DFT results

La4CoAg (C2/c) / r²SCAN / magnetic moment per atom: 0.12 μB/atom
Ba8Sn2P (C2/m, #12) / r²SCAN / magnetic moment per atom: 0.00 μB/atom
Na2NpCl5 (Cmcm, #63) / r²SCAN+rVV10 / magnetic moment per atom: 0.50 μB/atom
Ni2IrGa (F-43m, #216) / r²SCAN / magnetic moment per atom: 0.30 μB/atom
KWO(P2O7) (P2_1/c, #14) / r²SCAN+U / magnetic moment per atom: 0.08 μB/atom
NH4FeCl3 (P1) / r²SCAN+U+rVV10 / magnetic moment per atom: 0.00 μB/atom
Fe (Cmcm, #63) / r²SCAN / magnetic moment per atom: 2.79 μB/atom [lab value: Fe (bcc, Im-3m): saturation moment per atom = 2.219 μB]
Ti3CrIr12 (P4/mmm) / r²SCAN / magnetic moment per atom: 0.00 μB/atom